{"formula": "BaCuGa₂(001) slab", "sg": "Cmcm", "case": "3.5 Å film", "xc": "r²SCAN", "mean distance to the nearest neighbour [Å]": 2.669, "distance between the film's outermost nuclei [Å]": 2.449, "shortest distance between two atoms [Å]": 2.449}
{"formula": "CsZnCdBO₃Cl₂", "sg": "R3", "xc": "mBEEF", "volume [Å³ per atom]": 25.4}
{"formula": "Pd₈ZnIn₂(110) slab", "sg": "C2/m", "case": "3.9 Å film", "xc": "r2SCAN+SOC", "work function [eV]": 4.59}
{"formula": "Sr₂Au₂Sb", "sg": "C2/m", "case": "neutral interstitial Au (Auᵢ), 30-atom cell", "xc": "HSEsol", "density of states within about 0.4 eV of the Fermi level [states/eV per atom]": 0.317}